1. alpha-Al2O3 (space group R-3c), interstitial Rh, charge 0, spin 1/2, about C1 symmetry, nucleus: Al with 5 O at 1.78 to 2.20 Å and 1 Rh at 2.16 Å, 2.16 Å from the atom with the most spin: HSE06 quadrupole coupling eQVzz/h of ²⁷Al -16.0 MHz, field-gradient asymmetry η 0.10, net spin on the atom (in its Voronoi cell) -0.021 electrons, net s spin on the atom (in its PAW sphere) -0.007 electrons, net p spin on the atom (in its PAW sphere) -0.007 electrons, net d spin on the atom (in its PAW sphere) -0.002 electrons
2. wurtzite AlN (space group P63mc), Li on Al's site, charge +1, spin 3/2, about C3v symmetry, nucleus: Al with 4 N at 1.87 to 1.92 Å, 1.92 Å from the atom with the most spin, mean of 3 alike: DD-PBE0 on HSE06 geometries quadrupole coupling eQVzz/h of ²⁷Al 6.62 MHz, net spin on the atom (in its Voronoi cell) 0.001 electrons